Q: What does HSE06 on r²SCAN geometries give for 3C-SiC (F-43m) with B on 3.7% of the C sites (1.8×10²¹ cm⁻³) (periodic array of neutral dopants, at the undoped r2SCAN lattice, no spin-orbit coupling) (remark: not checked against measurements; its carriers are neither clearly free nor bound; the valence band edge is ill-defined)?
A: The shift due to doping of the lowest-energy minority-spin level arising from the splitting of the valence band maximum (VBM) is -0.285 eV, the minority-spin spectral weight of the lowest VBM sublevel is 49 %, the doping-induced shift of the second-lowest level of the split valence band edge (minority spin) is 0.719 eV and the host VBM character of the second-lowest VBM-derived minority-spin level is 49 %.

Task: estimate the PBE0-D3(BJ) result for the gas-phase reaction ZrCp2(NMe2)2 → ZrCp2H(NMe2) + MeN=CH2 (remark: not checked against measurements).
Answer: ΔH(298 K) of reaction 158.5 kJ mol⁻¹ and reaction entropy at 298 K and 1 bar 184 J/(mol K)

Task: estimate the r²SCAN ΔSCF result for a Zn atom (with a share of the trapped electrons; neighbours O at 1.98, 2.00 and 2.09 Å; nearest metal In at 2.58 Å; 1.82 Å from the defect) at an O vacancy (charge 0; the missing O was bonded to 3 In and 1 Zn; nearest metals In at 1.7 Å, Zn at 1.8 Å, In at 2.2 Å, In at 3.0 Å and In at 3.3 Å) in a-In-Zn-O (cation ratio In:Zn = 2:1) (remark: not checked against measurements; a learned potential made the glass; it may ionize in a larger cell).
Answer: XPS chemical shift ΔE<sub>b</sub> of the Zn 2p level relative to its mean in the defect-free film -0.05 eV

Task: estimate the ωB97M-V//ωB97X-D3(BJ) result for the gas-phase dissociative ionization e⁻ + SiOCl2 → SiOCl + Cl⁺ + 2 e⁻ (remark: not checked against measurements).
Answer: E<sub>th</sub> (thermochemical, 0 K) 17.33 eV